{"compound": "PrV2CSb", "space_group": "Cmcm", "method": "PBE", "volume per atom [Å³/atom]": 18.1}
{"compound": "HfTi2CN2", "space_group": "P3m1", "method": "r2SCAN", "mean density of states in a window of roughly ±0.2 eV centred on EF [states/eV per atom]": 0.354}